Calculated properties

With rev-vdW-DF2, we obtain for Ru(CO)4 adsorbed on Ru/Si-terminated CsCl-type RuSi(110) precovered with 6.2 CH3 per nm² (0.97 nm² cell) (remark: the surface itself rearranges; an adsorbed state may be short-lived) a smallest bond length between Ru of the adsorbate and Si of the surface of 2.52 angstrom, a shortest bond between an Ru atom of the adsorbate and an Ru atom of the surface of 2.85 angstrom, a smallest bond length between C of the adsorbate and Ru of the surface of 2.02 angstrom, a length of the longest Ru-C bond within the adsorbed species of 2.16 angstrom and a length of the longest C-O bond within the adsorbed species of 1.18 angstrom.
With rev-vdW-DF2, we obtain for RuOF4 on Si/Ru(0001) at an Si precoverage of 11.8 atoms/nm² (1.02 nm² cell) (remark: the surface itself rearranges; an adsorbed state may be short-lived; it may split as it lands; the layer has a lower arrangement that the search missed) a smallest bond length between Ru of the adsorbate and Si of the surface of 2.35 angstrom, a smallest bond length between F of the adsorbate and Si of the surface of 1.68 angstrom, a smallest bond length between O of the adsorbate and Si of the surface of 1.62 angstrom, a length of the longest Ru-F bond within the adsorbed species of 2.34 angstrom and an intra-adsorbate Ru–O bond length of 2.01 angstrom.